* ZrMo2(110)/MgTiO3(01-12): r²SCAN+rVV10 with HSE06 band edges (remark: this method failed a lab check: a barrier's change between two metals on one substrate) n-type barrier height 0.909 eV, p-type barrier height 4.36 eV
* amorphous Al0.8Ga0.2O1.09N0.27 in contact with GaN: r²SCAN with hybrid band edges (remark: a learned potential made the glass; this method failed a lab check: barrier for electrons) conduction-band edge of Al0.8Ga0.2O1.09N0.27 above that of GaN 1.81 eV